Simulation summary

With PBEsol on r²SCAN+rVV10 geometries, we obtain for a free-standing (11-20) film of 6 cation layers cut from α (corundum, R-3c) Al2O3 (indexed on a 4.8 × 4.8 × 13.0 Å cell, with 5 H2O taken up on each face per 36 Å² cell) (remark: not checked against measurements) an energy relative to the bulk α (corundum, R-3c) phase and free H2O at 0 K of -157.0 meV per cation.